wurtzite ZnO (P63mc), Co on Zn's site, charge +1, spin 2, about Cs symmetry, nucleus: Zn with 4 O at 1.96 to 2.03 Å, 3.23 Å from the atom with the most spin, mean of 2 alike / PBEsol on HSE06 geometries (remark: not a gapped ground state in this method; the isotropic part lacks core polarization) / a_iso(⁶⁷Zn): 0.24 MHz / ⁶⁷Zn dipolar hyperfine coupling T (A∥ = a_iso + 2T): 0.34 MHz
monoclinic InGaZnO4 (P2/m), zinc-on-indium antisite (Zn_In), Ga and Zn ordered in rows, charge 0, spin 1/2, on the In site with 6 O at a mean 2.19 Å, about C2h symmetry, nucleus: Zn with 4 O at 1.97 to 2.00 Å, 2.0 Å from the atom with the most spin, mean of 4 alike / r2SCAN on HSE06 geometries (remark: the isotropic part lacks core polarization) / a_iso(⁶⁷Zn): -10.2 MHz / ⁶⁷Zn dipolar hyperfine coupling T (A∥ = a_iso + 2T): 2.12 MHz
Si, arsenic–zinc complex (As_Si–Zn_Si), charge +1, spin 1, about C3v symmetry, nucleus: Zn with 3 Si at 2.43 to 2.44 Å and 1 As at 2.44 Å, part of the defect and with the most spin / HSE (remark: the ground state is unsure; probably depends on the cell's size; the isotropic part lacks core polarization) / a_iso(⁶⁷Zn): -22.0 MHz / ⁶⁷Zn dipolar hyperfine coupling T (A∥ = a_iso + 2T): -5.17 MHz